{"formula": "Rb3SiS3", "sg": "C2/m", "xc": "r2SCAN+rVV10 shifted to the HSE06 gap", "refractive index extrapolated to infinite wavelength": 1.92, "clamped-ion dielectric permittivity ε(∞)": 3.69, "n(589 nm)": 1.98, "long-wavelength birefringence": 0.046, "birefringence at 589 nm": 0.049, "Abbe value": 20}
{"formula": "InTlSiF6", "sg": "P3m1", "xc": "r2SCAN shifted to the HSE06 gap", "refractive index extrapolated to infinite wavelength": 1.73, "clamped-ion dielectric permittivity ε(∞)": 3.00, "n(589 nm)": 1.77, "long-wavelength birefringence": 0.021, "birefringence at 589 nm": 0.022, "Abbe value": 26}
{"formula": "ordered Cs2Rb0.5K0.5As", "sg": "P-6m2", "xc": "r2SCAN+rVV10 shifted to the HSE06 gap", "refractive index extrapolated to infinite wavelength": 2.66, "clamped-ion dielectric permittivity ε(∞)": 7.07, "n(589 nm)": 2.21, "long-wavelength birefringence": 0.047, "birefringence at 589 nm": 0.358, "photon energy hν at the 1 per micron onset of direct absorption [eV]": 0.97}
{"formula": "W3RuK2O12", "sg": "R-3m", "xc": "r2SCAN shifted to the HSE06 gap", "refractive index extrapolated to infinite wavelength": 2.30, "clamped-ion dielectric permittivity ε(∞)": 5.28, "n(589 nm)": 2.41, "long-wavelength birefringence": 0.229, "birefringence at 589 nm": 0.295, "photon energy hν at the 1 per micron onset of direct absorption [eV]": 1.72}